DFT results

r2SCAN+rVV10 run on β-Si3N4(0001) with 6.0 OH and 6.0 NH per nm², band of the bend of NH bonded to two Si (mixed with the torsion of OH bonded to Si; bend of OH bonded to Si; the lower in wavenumber of 2 such; 9 modes per cell), 1.5 nm² cell finished: contribution of the assigned motion to the band = 72 %
rev-vdW-DF2 run on SiClCH3(ads) → CH3(ads) + SiCl(ads) on Cu(111) (remark: not checked against measurements) finished: reaction energy E_rxn, non-interacting separate adsorbates = 0.83 eV
ωB97X-D3(BJ) run on gaseous Si(OH)3(OEt), name: ethoxytrihydroxysilane finished: minimum Si–O distance between central atom and ligand = 1.626 angstrom, longest Si–O distance from the central atom to a ligand = 1.637 angstrom, O-Si-O bond angle (min.) = 106 deg, largest angle subtended at Si by two O atoms = 116 deg
PBE0-D3(BJ)//ωB97X-D3(BJ) run on the gas-phase dissociative electron attachment e⁻ + Hf(NMe2)2(OH)2 → Hf(NMe2)(OH)2 + NMe2⁻ (remark: not checked against measurements) finished: 0 K thermochemical limit for the reaction = 3.40 eV
r2SCAN+rVV10 run on Gd-doped tetragonal (P42/nmc) Hf0.5Zr0.5O2 with Gd on 6.25% of cation sites and compensating vacancies on 1.56% of O sites, clamped to the polar phase's (111) plane at +3% biaxial strain, in its own lowest orientation, one quasi-random Hf15Zr15Gd2O63 cell (remark: this method missed its lab check; the tetragonal cell is distorted, and is tetragonal only on average) finished: ε_r^S (static, mean) = 31.3, static relative permittivity perpendicular to the film plane, strain held fixed, 4-fold axis inclined about 55° to the normal = 23.6, smallest eigenvalue of the static ε_r tensor at zero strain change = 22.1, intermediate principal static dielectric constant at constant strain = 27.2, greatest principal value of the static relative permittivity tensor at zero strain change = 44.6
r2SCAN+rVV10//rev-vdW-DF2 run on Mo(NH2)(CO)2* → Mo(NH2)(CO)* + CO* on the Mo/N-terminated β-Mo2N(001) surface (remark: the same calculation in rev-vdW-DF2 missed its lab check; the surface itself rearranges) finished: barrier height from the adsorbed reactant to the transition state = 0.99 eV
PBE0-D3(BJ)//ωB97X-D3(BJ) run on the gas-phase dissociative electron attachment e⁻ + Co(SiCl3)(CO)4 → Co(CO)4 + SiCl3⁻ (remark: not checked against measurements; the double hybrid and the other functionals disagree) finished: 0 K thermochemical limit for the reaction = -0.35 eV
PBEsol ΔSCF on r2SCAN+rVV10 geometries run on pristine NiAl (110) facet, surface Ni atom (bonded to 6 Al and 4 Ni, and to Ti of the adsorbate; 0.1 Å below the adsorbate-free surface's top heavy atom) beside reacted TiI4 (split into I3Ti (on Ni) and I (on Al and Ni)), coverage 1.08 per nm² (remark: its lab check passed, but had no case like this; other products may be lower) finished: Fermi-referenced Ni 2p3/2 XPS binding energy calibrated to a single measured peak = 853.27 eV, ΔBE(Ni 2p3/2) vs. the substrate peak = 0.40 eV